cubic CaO(100) on top of tetragonal Cu₂ZnSnS₄(001) was studied in r2SCAN+rVV10, where its shortest distance across the interface equals 2.03 Å.
P6/mmm MgB2(0001) on R3m InSe(0001) was studied in r2SCAN+rVV10, where its shortest distance across the interface equals 2.44 Å and its interface dipole (ID) equals -1.01 eV.
Within r2SCAN+rVV10, hexagonal NiAs(101̄0) on top of orthorhombic YAlO₃(110), lattice match 2 is found to have a shortest distance across the interface of 1.90 Å and an interface dipole (ID) of 1.77 eV.
hexagonal Ti(101̄0) on top of tetragonal Mn₂Au(110) was studied in r2SCAN+rVV10, where its shortest distance across the interface equals 2.70 Å.
Within r2SCAN+rVV10, rhombohedral Bi(011̄5) on top of monoclinic MgGeO₃(111̄), lattice match 3 is found to have a shortest distance across the interface of 2.38 Å and an interface dipole (ID) of -2.05 eV.
Within r2SCAN+rVV10, hexagonal Ti(0001) on top of trigonal CaSb₂O₆(112̄0) is found to have a shortest distance across the interface of 1.96 Å and an interface dipole (ID) of -0.0582 eV.
Within r2SCAN+rVV10, cubic Al(110) on top of cubic Na₂Se(110), lattice match 3 is found to have a shortest distance across the interface of 2.56 Å and an interface dipole (ID) of 1.52 eV.
cubic Ta(110) on top of rhombohedral LiNbO₃(112̄0) was studied in r2SCAN+rVV10, where its shortest distance across the interface equals 1.93 Å and its interface dipole (ID) equals 0.757 eV.
cubic Ag(111) on top of hexagonal GaN(112̄0) was studied in r2SCAN+rVV10, where its shortest distance across the interface equals 2.35 Å and its interface dipole (ID) equals 0.119 eV.
Within r2SCAN+rVV10, Pm-3m HoHg(100) on I41/a CaWO4(001) is found to have a shortest distance across the interface of 2.10 Å and an interface dipole (ID) of -0.515 eV.
C2/m NbTe2(20-1) on F-43m CdS(110) was studied in r2SCAN+rVV10, where its shortest distance across the interface equals 3.39 Å and its interface dipole (ID) equals -0.324 eV.
P4/mmm MnIr(112) on Pa-3 MgSe2(110) was studied in r2SCAN+rVV10, where its shortest distance across the interface equals 2.47 Å and its interface dipole (ID) equals -0.688 eV.
Within r2SCAN+rVV10, cubic Al(100) on top of orthorhombic Sb₂Se₃(100) is found to have a shortest distance across the interface of 2.35 Å and an interface dipole (ID) of -0.862 eV.
Fm-3m Cu(100) on P-31m CaSb2O6(10-12), fit 2 was studied in r2SCAN+rVV10, where its shortest distance across the interface equals 1.92 Å and its interface dipole (ID) equals 0.254 eV.
rhombohedral Y₂C(101̄4) on top of hexagonal Si₃N₄(101̄0) was studied in r2SCAN+rVV10, where its shortest distance across the interface equals 1.83 Å and its interface dipole (ID) equals -2.35 eV.
Pm-3m CoAl(100) on P-43m Cu3NbSe4(100), fit 2 was studied in r2SCAN+rVV10, where its shortest distance across the interface equals 2.34 Å and its interface dipole (ID) equals -0.448 eV.